Task: estimate the r2SCAN+rVV10 result for interstitial Pd in wurtzite CdS (space group P63mc).
Answer: closest palladium–sulfur distance, charge state +2 2.67 Å and closest palladium–sulfur distance, charge state 0 2.50 Å